Calculated properties

r²SCAN run on RbRu₂As₂ [I4/mmm] finished: bulk modulus = 45 GPa
r²SCAN run on NbCoB [Pnma] finished: bulk modulus = 273 GPa